Computed values

r2SCAN gives La2MgSi2 [P4/mbm] a cell volume per atom of 26 Å³/atom. r2SCAN gives TaMoB2(015) [Amm2] a surface energy per unit area of 3.3 J/m^2.